First-principles data

ωB97M-V without VV10//ωB97X-D3(BJ) predicts that gaseous CoCp(CO)(OH2) (name: aqua(carbonyl)(cyclopentadienyl)cobalt) (remark: not checked against measurements; a ground state's spin is unsure) has a mean static electronic polarizability volume α′ of 15.8 Å^3.

ωB97M-V without VV10//ωB97X-D3(BJ) predicts that gaseous YH(tBu)2 (name: bis(tert-butyl)hydridoyttrium) (remark: not checked against measurements) has a mean static electronic polarizability volume α′ of 22.8 Å^3.